Within r²SCAN+rVV10, the reaction O-SiH2(NEt2)* + H → O-SiH2(NEtCHMe)* + H2 (hydrogen abstraction by a radical; following O-H* + SiH2(NEt2)2 → O-SiH2(NEt2)* + HNEt2; the grafted Si is bonded to one O of the surface) on α-cristobalite SiO₂(101) at a hydroxyl coverage of 4.9 nm⁻² (one OH per silanol Si) (1.63 nm² cell) is found to have a ΔZPE (adsorbed reactants → transition state) of -0.08 eV, a ZPE correction to the TS energy (relative to separated reactants) of -0.06 eV and a ΔZPE (separated reactants → separated products) of -0.11 eV.
The reaction GeH3SiH3(g) → GeH2SiH3* + H* (dissociative adsorption) at two bonded surface atoms (bare Si and bare Si) on otherwise saturated H/Si(110) surface (1.25 nm² cell) was studied in r²SCAN+rVV10, where its ΔZPE (adsorbed reactants → transition state) equals -0.01 eV, its ZPE correction to the TS energy (relative to separated reactants) equals 0.00 eV, its ZPE(adsorbed pre-reaction complex) − ZPE(separated reactants) equals 0.02 eV and its zero-point correction to the reaction energy (from the separated reactants to the product) equals 0.06 eV.
Within r²SCAN+rVV10, the ligand transfer F* + Al(CH3)3 → CH3* + AlF(CH3)2, which hands CH3 to a top Ga atom (originally bonded to 3 F and 2 O; already with 2 CH3 in place of as many F; already 2.8 Å from its original site) on fluorinated β-Ga2O3(010), with 11.6 F per nm² (1.37 nm² cell) (remark: the surface is metastable, as it has a lower form) is found to have a ΔZPE of activation from the adsorbed state of -0.03 eV, a ZPE correction to the transition-state energy (vs. separated reactants) of 0.02 eV and a zero-point energy change upon adsorption prior to reaction of 0.05 eV.
Within r²SCAN+rVV10, the reaction GeH4(g) → GeH3* + H* (dissociative adsorption; GeH3 goes to the Si atom and H to the Ge atom) at two bonded surface atoms (bare Si and bare Ge) on otherwise hydrogen-covered silicon (110) surface (1.25 nm² cell) is found to have a zero-point vibrational energy (ZPVE) correction to the barrier height, measured from the adsorbed state of -0.04 eV, a ZPE correction to the transition state energy, referenced to the separated reactants of -0.01 eV and a ZPE shift of the initial-state adsorption energy (before reaction) of 0.03 eV.
The reaction C2H5* → H* + C2H4(g) (β-hydride elimination; the group's β H atom goes to the Si atom that bore the alkyl) at two bonded surface atoms (Si-C2H5 and C-H) on otherwise H-passivated 4H-SiC(112̄0) (1.07 nm² cell) was studied in r²SCAN+rVV10, where its zero-point energy difference between transition state and initial state equals -0.19 eV and its zero-point correction to ΔE_rxn, to the separated products equals -0.18 eV.
The reaction GeH4(g) → GeH3* + H* (dissociative adsorption) at the two atoms of one dimer (bare Ge and bare Ge) on adsorbate-free Ge(001)-(2×1) strained biaxially by +1.5% in the surface plane (2.64 nm² cell) was studied in r²SCAN+rVV10, where its zero-point vibrational energy (ZPVE) correction to the barrier height, measured from the adsorbed state equals -0.05 eV, its ZPE correction to the transition state energy, referenced to the separated reactants equals -0.03 eV, its ZPE shift of the initial-state adsorption energy (before reaction) equals 0.02 eV and its zero-point correction to ΔE_rxn, from the separated reactants to the product equals 0.03 eV.
The etch step *TiF3 + *F → TiF4(g) (the Ti is an adatom, and takes F from the terrace) on Ti(0001) with 3.4 F per nm² on its terrace (1.19 nm² cell) was studied in r²SCAN+rVV10 (remark: r2SCAN+rVV10's magnetism here may be an artefact), where its ΔZPE‡ equals -0.02 eV and its ZPVE correction to the reaction energy to the isolated products equals -0.02 eV.
The reaction O-Hf(C5H5)(NMe2)2* + H2O → O-Hf(C5H5)(NMe2)(OH)* + HNMe2 (co-reactant's ligand exchange; following O-H* + HfCp(NMe2)3 → O-Hf(C5H5)(NMe2)2* + HNMe2; the grafted Hf is bonded to two O and one OH of the surface) on hydroxylated (001) surface of monoclinic HfO₂, bearing 7.6 bridging OH groups per square nanometre (1.06 nm² cell) was studied in r²SCAN+rVV10, where its zero-point vibrational energy (ZPVE) correction to the barrier height, measured from the adsorbed state equals -0.01 eV, its ZPE correction to the transition state energy, referenced to the separated reactants equals 0.11 eV, its ZPE shift of the initial-state adsorption energy (before reaction) equals 0.12 eV and its ΔZPE of reaction (separated reactants → separated products) equals 0.04 eV.
Within r²SCAN+rVV10, the ligand transfer F* + AlCl(CH3)2 → Cl* + AlF(CH3)2, which hands Cl to a top La atom (originally bonded to 9 F) on LaF₃(0001) surface (1.33 nm² cell) (remark: the saddle may be that of another motion) is found to have a ΔZPE of activation from the adsorbed state of -0.01 eV and a ZPE correction to the transition-state energy (vs. separated reactants) of 0.05 eV.
The etch step CH3Cl(g) → CH3 (on 1 Ir) + Cl (on 1 Ir) (CH3Cl breaking its C-Cl bond) on bare IrO₂(110) surface (1.20 nm² cell) was studied in r²SCAN+rVV10, where its ΔZPE of activation from the adsorbed state equals -0.10 eV, its ZPE correction to the transition-state energy (vs. separated reactants) equals -0.04 eV, its zero-point energy change upon adsorption prior to reaction equals 0.06 eV and its change in zero-point energy from the separated reactants to the product equals 0.04 eV.
Within r²SCAN+rVV10, the ligand transfer F* + Sn(acac)2 → acac* + SnF(acac), which hands acac to the added Al atom (originally bonded to 5 F) on α-AlF₃(011̄2) decorated with a single added AlF₃ unit (1.92 nm² cell) is found to have a ΔZPE of activation from the adsorbed state of -0.02 eV, a ZPE correction to the transition-state energy (vs. separated reactants) of -0.02 eV and a zero-point energy change upon adsorption prior to reaction of 0 eV.
The ligand transfer F* + SiCl4 → Cl* + SiFCl3, which hands Cl to a top Zr atom (originally bonded to 6 F) on β-ZrF₄ (1̄11) facet (1.80 nm² cell) was studied in r²SCAN+rVV10, where its ΔZPE of activation from the adsorbed state equals 0.01 eV, its ZPE correction to the transition-state energy (vs. separated reactants) equals 0.03 eV, its zero-point energy change upon adsorption prior to reaction equals 0.02 eV and its ΔZPE of reaction (separated reactants → separated products) equals 0.01 eV.
Within r²SCAN+rVV10, the etch step *NbOCl + *Cl → NbOCl2(g) (the Nb is an adatom, and takes Cl from the terrace) on Nb(110) with 3.3 Cl per nm² on its terrace (1.23 nm² cell) is found to have a ΔZPE‡ of -0.02 eV.
The reaction AsH3(g) → AsH2* + H* (dissociative adsorption; AsH2 goes to the Ga atom and H to the Si atom) at the two atoms of one dimer (bare Si and bare Ga) on adsorbate-free Si(001)-(2×1) (2.36 nm² cell) was studied in r²SCAN+rVV10 (remark: the adsorbed state is at another site), where its zero-point vibrational energy (ZPVE) correction to the barrier height, measured from the adsorbed state equals -0.13 eV and its ZPE shift of the initial-state adsorption energy (before reaction) equals 0.07 eV.